First-principles data

Compound; Symmetry; Theory; Result
copper–zirconium alloy (Zr content: 0.35%, grain size: 20 nm, boundary type: Σ5(310)); -; PBE segregation energy in McLean's isotherm; solute left in the grains 0.000 at%
ZnTe, doped with 10^16.9 cm⁻³ Cu, grown at 650 °C with anion share 0.93; -; HSE (33% exact exchange) defect energies in mass action; "log10 of the holes per cm³ 16.89; supersaturation -1.02 eV"
Pt-Pb compound PtPb2; Fm-3m; r2SCAN meta-GGA; volume 25.7 Å³/atom
RbGeI3; Pna21; r²SCAN+rVV10; "density 4.40 g/cm³; energy above competing phases 9 meV/atom; cohesive energy 2.73 eV/atom"
Li-doped CuI (10^15 cm⁻³) grown at 280 °C with an anion share of 1; -; VASP (PBEsol with hybrid band edges); "log10 of the holes per cm³ 19.28; log10 of the compensating charge per cm³ 17.17; log10 of the solubility per cm³ 21.33; supersaturation -0.695 eV"
Bi2Si3O9; P63/m; r2SCAN meta-GGA; "hole self-trapping energy 0.31 eV; depth of the self-trapped hole's level 1.59 eV"
Nb-Ga compound NbGa2; Pnma; r2SCAN meta-GGA; volume 16.1 Å³/atom
P-doped ZnTe (10^16.9 cm⁻³) grown at 650 °C with an anion share of 1; -; VASP (PBEsol with hybrid band edges); "log10 of the holes per cm³ 16.95; acceptor level 0.0447 eV; log10 of the compensating charge per cm³ 12.92; supersaturation -0.197 eV"